DFT results

scalar-relativistic Hartree-Fock predicts that an isolated Ar⁰–Ca⁰ atom pair (lowest-energy state found, with respect to the isolated atoms) (remark: not checked against measurements) has an interaction energy at a separation of 0.5 Å of 841.7 eV, an interaction energy at a separation of 0.6 Å of 517.1 eV, an interaction energy at a separation of 0.7 Å of 340.1 eV, an interaction energy at a separation of 0.8 Å of 220.4 eV, an interaction energy at a separation of 0.9 Å of 144.1 eV and an interaction energy at a separation of 1 Å of 98.11 eV.
HSE06 + Boltzmann transport with a constant mean free path predicts that B2 ScRu [Pm-3m] (r2SCAN structure) (remark: not checked against measurements) has a Δρ_⊥/ρ_0 (orbital, averaged over three axes, Bλ = 100 T·nm) of 0.88 %, a Δρ_⊥/ρ_0 (orbital, averaged over three axes, Bλ = 1000 T·nm) of 19 %, an orbital Δρ_∥/ρ_0 averaged over three axes at Bℓ = 100 T·nm of 0.14 % and an orbital Δρ_∥/ρ_0 averaged over three axes at Bℓ = 1000 T·nm of 5.0 %.
RPBE//rev-vdW-DF2 predicts that the reaction Cu(CF3C(O)CC(CF3)O)(hfac)* → Cu(hfac)* + CF3C(O)CC(CF3)O* on Cu(111) (hfac: hexafluoroacetylacetonate) (remark: this method puts whole depositions too far uphill) has a reaction energy with each species adsorbed separately of -0.48 eV.
PBE0-D3(BJ)//ωB97X-D3(BJ) predicts that the gas-phase oxidative addition CoCp(CO) + SiH2Cl2 → CoH(SiHCl2)Cp(CO) (remark: the same calculation in ωB97M-V missed its lab check on transition metals' reaction enthalpies) has an enthalpy of reaction at 298 K of -94.0 kJ/mol.
LAK ΔSCF on r2SCAN geometries predicts that an In atom (neighbours O at 2.01, 2.07, 2.08 and 2.58 Å; H at 1.89 Å; nearest metal Ga at 3.07 Å; 1.89 Å from the defect) at an O vacancy holding one H (charge +1; as H on metal; the missing O was bonded to 2 In and 2 Zn; nearest metals In at 2.0 Å, Zn at 2.2 Å, In at 2.3 Å, Zn at 2.6 Å and In at 3.4 Å) in amorphous In-Ga-Zn oxide (In:Ga:Zn = 4:2:3) (remark: not checked against measurements; a learned potential made the glass; without the cell's charged background, about 0.2 eV higher per unit of positive charge) has an In 3d binding energy relative to the average for indium in the defect-free film of 0.46 eV.
r2SCAN+rVV10 predicts that pseudomorphic Os on Ta(110) has a lower principal misfit strain (positive if stretched) (against its own hcp (0001)) of -1.5 %, a higher principal misfit strain (positive if stretched) (against its own hcp (0001)) of 20.6 % and a coherency strain relative to bcc (110) with the same volume per atom (tensile positive) of 8.7 %.
r2SCAN+rVV10 predicts that antipolar orthorhombic (Pbca) Hf0.5Zr0.5O2 with Ca on 3.12% of the cation sites and compensating vacancies on 1.56% of the O sites (clamped to the polar phase's (001) plane at -3% biaxial strain, in its own lowest orientation, one quasi-random Zr16Hf15CaO63 cell) has an ECN of Ca of 6.0, a mean bond length around Ca of 2.296 angstrom, an ECN of Hf of 6.7, a mean bond length around Hf of 2.121 angstrom, an ECN of Zr of 6.7 and a mean bond length around Zr of 2.140 angstrom.
r2SCAN on r2SCAN+rVV10 geometries gives a C atom (in C8H12HfNO2; bonded to H, 2 C and Hf; one of 5 alike) of the adsorbed product of the step O-Hf(C5H5)(NMe2)2* + HCOOH → O-Hf(C5H5)(NMe2)(O2CH)* + HNMe2 (earlier: HfCp(NMe2)3 binds at O-H and loses NMe2 as HNMe2) on hydroxylated α-cristobalite SiO2(101) (single silanols, 4.9 OH/nm²) (0.61 nm⁻² coverage) (remark: the product may have lower forms) a ground-state QTAIM charge of C of -0.20 e, a final-state partial charge on C from Bader analysis, including the charge of the core hole of -1.26 e, a screening electrons gained by the adsorbate with the core hole (Bader count, which overstates charge transfer) of 0.09 and a CLS_max − CLS_min for C 1s over like atoms (initial state) of 0.09 eV.
CCSD(T)//ωB97X-D3(BJ) gives gaseous NClBr2 (name: dibromochloroamine) a vertical ionization energy of 9.94 eV.
LAK predicts that δ-Ga3Ni5 (relaxed using the r2SCAN functional, c the shortest axis and b the longest) has a ballistic-limit conductance per cross-sectional area, current crossing the (111) plane of 0.573 ×10¹⁵ S/m².
HSE06 gives the point defect Zn_{Ga} in ordered Ga0.125Al0.875N [Cm, #8] (ordered compound, μ_i set to the pure elements) (remark: a lower state may be missing; not checked against measurements) a formation energy for E_F in the middle of the band gap of 1.41 eV, an energetically most favorable charge state, Fermi level halfway between VBM and CBM of -1 e, a formation energy at the VBM for charge state +1 of 3.00 eV, a formation energy at the VBM for charge state 0 of 3.16 eV and a formation energy at the VBM for charge state -1 of 4.02 eV.
optB88-vdW//rev-vdW-DF2 predicts that the reaction CH3C(CH)CH2* + O* → CH2C(CH)CH2* + OH* on Ru(10-15) (remark: not checked against measurements) has a reaction energy with each species adsorbed separately of -0.21 eV.
ωB97M-V/SMD//B3LYP-D4 predicts that the second intermediate in the aqueous cleavage of the Si-Si bond of SiH2(OH)-Si(OH)3 (a cluster model of silicon) by F⁻ (3 further explicit waters, etchant at 1 mol/L, associative path; at this point: with the bond broken and a new group on the center) has an IAO-derived charge of the silicon center of 1.44 e, a partial charge on the leaving silicon from intrinsic atomic orbital analysis of 0.79 e and a Wiberg bond index of the newly formed Si–F bond of 0.58.
ωB97M-V/SMD//B3LYP-D4 gives the first transition state in the aqueous oxidation of the Ge-Si bond of Ge(SiH3)(OH)2-SiH3 (a cluster model of SiGe) by H2O2 (4 further explicit waters, etchant at 1 mol/L, multistep oxidation; at this point: Si-O forms and 2 H transfers) a Ge-Si Wiberg bond order (bond to the leaving group) of 0.88, an IAO-derived charge of the germanium center of 0.76 e and a partial charge on the leaving silicon from intrinsic atomic orbital analysis of 0.58 e.
r2SCAN + a Boltzmann size-effect model predicts that InPdLu [P-62m, #189] ((10-10)-oriented single crystal, current in the (10-10) plane at 90° to [0001], completely diffuse boundary scattering at the surfaces) (remark: not checked against measurements; its bulk resistivity comes from a calculation that missed its lab check; the phonons aren't converged) has an electrical resistivity at T = 295 K for a square cross-section interconnect line with 5 nm width of 93.1 μΩ·cm, an electrical resistivity at T = 295 K for a square cross-section interconnect line with 10 nm width of 74.6 μΩ·cm and an electrical resistivity at T = 295 K for a square cross-section interconnect line with 20 nm width of 65.1 μΩ·cm.
r2SCAN+rVV10 predicts that the BN/Ga2Se3 heterobilayer with polar α-In2Se3-type Ga2Se3 (√7×√7 on √3×√3 cells, rotated by 11°, the polar layer strained to fit) (remark: not checked against measurements) has a biaxial strain of the α-In2Se3-type Ga2Se3 layer of 1.04 %, a magnitude of the electrostatic potential step across a lone α-In2Se3-type Ga2Se3 layer on this lattice of 1.253 V and a biaxial strain in the BN layer of 0.00 %.
PBE0-D3(BJ)//ωB97X-D3(BJ) gives electron-impact ion-pair formation from gas-phase Ir(SiH3)(CO)4 producing Ir(SiH3)(CO)3⁻ and CO⁺ (remark: not checked against measurements) a thermodynamic threshold (T = 0 K) of 13.25 eV.
rev-vdW-DF2//r2SCAN+rVV10 gives the reaction BuSH → SBu* + H* (by S-H scission, opening one of the surface's Si-Ge bonds; BuSH = butanethiol) on H-covered Si0.5Ge0.5(100)-(2×1) in which both atoms of every dimer carry one H each (slab cell with a surface area of 1.22 nm²) (remark: r2SCAN+rVV10 missed its lab check on barriers; a higher saddle may lie on the way; one random arrangement of the alloy; the saddle covers only part of the step) a ΔE‡ (from the adsorbed state) of 1.02 eV and an energy of the transition state with respect to the separated reactants of 0.64 eV.
r2SCAN ΔSCF on HSE06 geometries gives a Si atom (bonded to 2 O at 1.63 Å, 1 S at 2.12 Å and 1 Si at 2.31 Å; bonded to the added S; 0.1 Å into the Si from the interface) at a regular Si-Si bond with added S (charge 0; 1.5 Å into the Si from the interface) in a stack of SiO2 on Si(001) (model 3) (remark: atoms' shifts narrowly missed their lab check; one small model of the interface; the frozen core made Si's shifts 12% too large in test molecules) a Si 2p binding energy minus its mean over interior atoms of the silicon without the defect of 2.41 eV.
HSE06 + Boltzmann transport with a constant mean free path predicts that B2 GaIr (relaxed using the r2SCAN functional) (remark: not checked against measurements) has a Δρ_⊥/ρ_0 (orbital, averaged over three axes, Bλ = 100 T·nm) of 1.5 %, a Δρ_⊥/ρ_0 (orbital, averaged over three axes, Bλ = 1000 T·nm) of 50 %, an orbital Δρ_∥/ρ_0 averaged over three axes at Bℓ = 100 T·nm of 0.75 % and an orbital Δρ_∥/ρ_0 averaged over three axes at Bℓ = 1000 T·nm of 10 %.
rev-vdW-DF2 on r2SCAN+rVV10 geometries predicts that the reaction Si-Si + HF → Si-F + H-Si of one molecule with one Si-Si bond in amorphous Si40O70 cell representing SiOₓ at x = 1.75 (cleaving one typical 2.32 Å bond, attacked Si center with 3 O and 1 Si ligands, leaving Si with 3 O and 1 Si, angles to the bond at the leaving atom 104°, 114° and 115°) (remark: the same calculation in r2SCAN+rVV10 missed its lab check on reaction energies; the glass is a bond-switching model) has a reaction energy ΔE referenced to the isolated molecule and the bare glass, negative if favorable of -0.67 eV.
RPBE on PBEsol geometries predicts that He_i at the 1/2⟨110⟩ 60° dislocation in Al [Fm-3m, #225] (slip vector 1/2⟨110⟩ on (111), line sense along ⟨110⟩, one defect per 8.5 Å of dislocation length) (remark: the same calculation in r2SCAN missed its lab check) has a binding energy to the dislocation (positive = attractive) of 1.19 eV.
HSE06 + transition-state theory with a kT/h prefactor predicts that an N vacancy near the interface of Si3N4 on the polar faces of Al0.25Ga0.75N (1.4 Å into the amorphous Si3N4 from interface 2, the N face, (000-1), of Al0.25Ga0.75N against Si3N4, total charge +2, reaction: H in the N vacancy → the vacancy + H on a nearby anion) (remark: one path at one site in one model; not checked against measurements) has a lg(k_f/s⁻¹), ZPE-corrected, at 125 °C of -0.2, a lg(k_f/s⁻¹), ZPE-corrected, at 400 °C of 5.4, a log10(k_rev/s⁻¹) with zero-point energy correction at 125 °C of -18.1 and a log10(k_rev/s⁻¹) with zero-point energy correction at 400 °C of -5.2.
HISS gives Ta on Hf's site in monoclinic HfO2 [P21/c] (net spin 0 μB at charge +1 and 1 μB at charge 0) (remark: such values missed their lab check) a vertical emission energy for radiative capture of an electron by the defect in charge state +1 of 0.55 eV and a Franck-Condon photoionization energy for electron release from charge 0 of 2.48 eV.